Q: What does DFT (r2SCAN) give for Li<sub>6</sub>Ca<sub>2</sub>MgO<sub>6</sub> (space group #148)?
A: The electron band mass is 0.56 m_e.

Task: estimate the r²SCAN+rVV10 result for YCr2Ga (space group Fm-3m).
Answer: electron band mass 0.45 m_e

Q: What does DFT (r2SCAN) give for PbGa<sub>2</sub>Br<sub>8</sub> (space group #12)?
A: The electron band mass is 0.85 m_e.

Task: estimate the DFT (r2SCAN) result for CuSH (space group #164).
Answer: electron band mass 0.38 m_e

Q: What does r²SCAN+rVV10 give for BiSI (space group #156)?
A: The electron band mass is 1.40 m_e.

Q: What does DFT (r2SCAN) give for double perovskite Ca<sub>2</sub>ZnWO<sub>6</sub>?
A: The electron band mass is 2.81 m_e.

Q: What does r²SCAN+rVV10 give for CuSnNbS<sub>5</sub> (space group #11)?
A: The electron band mass is 0.66 m_e.

Q: What does r²SCAN+D4 give for WMoSe<sub>2</sub>S<sub>2</sub> (space group #187)?
A: The electron band mass is 0.63 m_e.

Task: estimate the r²SCAN+rVV10 result for CaPb2P2 (space group P63/mmc).
Answer: electron band mass 0.28 m_e

Q: What does r²SCAN+D4 give for AgBiI<sub>4</sub> (space group #10)?
A: The electron band mass is 0.41 m_e.

Q: What does r²SCAN+rVV10 give for cubic CdO<sub>2</sub>?
A: The electron band mass is 2.41 m_e.

Task: estimate the r²SCAN+rVV10 result for Ag<sub>2</sub>PtBr<sub>6</sub> (space group #147).
Answer: electron band mass 2.21 m_e

Q: What does DFT (r2SCAN) give for PN (space group #62)?
A: The electron band mass is 0.76 m_e.

Task: estimate the r²SCAN+rVV10 result for Cd<sub>2</sub>ZnTeO<sub>6</sub> (space group #2).
Answer: electron band mass 0.26 m_e

Q: What does DFT (r2SCAN) give for Ag<sub>3</sub>RhNb<sub>2</sub>S<sub>6</sub> (space group #166)?
A: The electron band mass is 0.51 m_e.

Task: estimate the HSE06 with spin-orbit coupling where it matters result for MgAlTe2I (space group P3m1).
Answer: electron band mass 0.38 m_e